First-principles data

Within PBEsol, BAlAsSb [R3m] is found to have a lowest q = 0 optical phonon frequency ν_opt (minus sign if imaginary) of 74.77 cm⁻¹. Co₂CuAl [P6̄m2, No. 187] was studied in EAM (force field), where its lowest q = 0 optical phonon frequency ν_opt (minus sign if imaginary) equals 79.47 cm⁻¹. ordered Sn₀.₅Si₀.₅HfO₄ [Imm2, No. 44] was studied in PET-OMat-S (machine-learned potential), where its lowest q = 0 optical phonon frequency ν_opt (minus sign if imaginary) equals 69.24 cm⁻¹. Ga₃PSb₂ [Imm2, No. 44] was studied in PBEsol, where its lowest q = 0 optical phonon frequency ν_opt (minus sign if imaginary) equals 52.01 cm⁻¹. Within r2SCAN, AuZnGa [F-43m] is found to have a lowest q = 0 optical phonon frequency ν_opt (minus sign if imaginary) of 139.4 cm⁻¹. InP [P6₃mc, No. 186] (at the lattice parameters of InAs) was studied in PBEsol, where its lowest q = 0 optical phonon frequency ν_opt (minus sign if imaginary) equals 55.43 cm⁻¹. Within Stillinger-Weber (force field), Zn₃SSeTe [P3m1, No. 156] is found to have a lowest q = 0 optical phonon frequency ν_opt (minus sign if imaginary) of 63.91 cm⁻¹. Within PET-OMat-S (machine-learned potential), HfSiC2 [P63mc] is found to have a lowest q = 0 optical phonon frequency ν_opt (minus sign if imaginary) of 41.69 cm⁻¹. Within PBE, TaAl [P4/mmm, No. 123] (+2% [001] uniaxial strain) is found to have a lowest q = 0 optical phonon frequency ν_opt (minus sign if imaginary) of 198.2 cm⁻¹. Within SevenNet-l3i5 (machine-learned potential), SnPbSi₆ [P4̄2m, No. 111] is found to have a lowest q = 0 optical phonon frequency ν_opt (minus sign if imaginary) of 65.17 cm⁻¹. ordered Mg₀.₅Cd₀.₅Te [R3m, No. 160] (under biaxial strain of -3% in the (0001) plane, other dimensions fixed) was studied in PBEsol, where its lowest q = 0 optical phonon frequency ν_opt (minus sign if imaginary) equals 24.97 cm⁻¹. In experiments on unstrained AlSb (F-43m), the electronic permittivity is 10.2 (optical dielectric constant). In experiments on unstrained AlSb (zincblende, F-43m), the refractive index is 3.4 (at 785 nm). Within PBE, AlSb [F-43m] (-4.5% biaxial strain in the (001) plane) is found to have a lowest q = 0 optical phonon frequency ν_opt (minus sign if imaginary) of 315.8 cm⁻¹, a relative permittivity ε_r (electronic contribution, averaged over directions) of 11.77 and a n_∞ (orientational average) of 3.431. Within PBEsol, Ga₂AlBN₄ [Cm, No. 8] is found to have a lowest q = 0 optical phonon frequency ν_opt (minus sign if imaginary) of 143.3 cm⁻¹, a relative permittivity ε_r (electronic contribution, averaged over directions) of 5.500 and a n_∞ (orientational average) of 2.345. Within MACE-MPA-0 (machine-learned potential), WCoGe [P3₁12, No. 151] is found to have a lowest q = 0 optical phonon frequency ν_opt (minus sign if imaginary) of 55.46 cm⁻¹. Within SevenNet-0 (machine-learned potential), ScBi₂FeO₆ [R3, No. 146] is found to have a lowest q = 0 optical phonon frequency ν_opt (minus sign if imaginary) of 74.81 cm⁻¹. Within MS2, Bi₂O₂Se [I4/mmm, No. 139] is found to have a lowest q = 0 optical phonon frequency ν_opt (minus sign if imaginary) of 55.08 cm⁻¹.